Simulation summary

Bi3Sb3Te8 in C2/m by MACE-MPA-0 (machine-learned potential) => ΔH_f -0.18 eV atom⁻¹
Mg3PdZn, (110) thin film, ~9 Å thick, indexed on the ordered crystal's axes by mBEEF => E_vac − E_F 3.66 eV
Ti3Ag4 in I4/mmm by DFT (PBEsol) => net magnetic moment μ 0.08 μB/atom
Rh2CoAl in Fm-3m by DFT-LDA => calculated band gap E_g 0.00 eV